First-principles data

[r²SCAN+rVV10] 2×1-reconstructed (100) face of silicon with each row consisting of identically oriented NH₂–Si–Si–H dimers, band of the symmetric N-H stretch of NH2 bonded to Si (one mode per cell) at the reacting site after the step N-H* + SiMe3(NMe2) → N-SiMe3* + HNMe2, A_cell = 1.2 nm² (remark: the product may have lower forms): harmonic vibrational wavenumber ν̃ = 3462 cm^-1, anharmonic wavenumber estimated from a Morse potential = 3303 cm^-1, harmonic frequency of the deuterated isotopologue (D replacing H) = 2503 cm^-1
[DFT-r2SCAN] amorphous InGaZnO4 of low density (4.75 g/cm³), Ga atom (bonded to 4 O; 3.52 Å from the defect) at interstitial H (charge -1; as H on metal; nearest metals In at 1.7 Å, Ga at 2.8 Å, Ga at 3.5 Å and Zn at 3.7 Å) (remark: not checked against measurements; a learned potential made the glass; usually not the lowest form at this charge; without the cell's charged background, about 0.2 eV higher per unit of positive charge; with the core hole its sign may differ): initial-state ΔBE(Ga 1s) vs. the Ga mean in the defect-free film = 0.46 eV, change in the atom's initial-state Ga 1s binding energy on introducing the defect = -0.08 eV